Crystal	Symmetry	System	Theory	Magnetic moment per atom [μ_B/atom]
HfMnAu4	P4/mmm	at 16 GPa	rSCAN	0.68